Simulation summary

When a neutral La antisite on the Y site in YLaSbO2 (I4mm) (25-atom cell, from the pure elements) is calculated with HSE06 (remark: doubtful: it includes the strain energy of another functional's geometry), the ΔE_f is 0.02 eV.

We ran rev-vdW-DF2 on a neutral Cd vacancy in hexagonal CdLiBO3 (36-atom cell, from the pure elements) (remark: doubtful: it includes the strain energy of another functional's geometry) and found that its ΔE_f is 4.78 eV.